Computed values

* Al<sub>3</sub>InGa<sub>4</sub>P<sub>6</sub>Sb<sub>2</sub> (space group Pm, no. 6): optB88-vdW (remark: doubtful: it includes the strain energy of another functional's geometry) excess enthalpy over a mechanical mixture of R3m In<sub>2</sub>Ga<sub>2</sub>P<sub>3</sub>Sb and R3m Al<sub>2</sub>Ga<sub>2</sub>P<sub>3</sub>Sb 1.735 meV per atom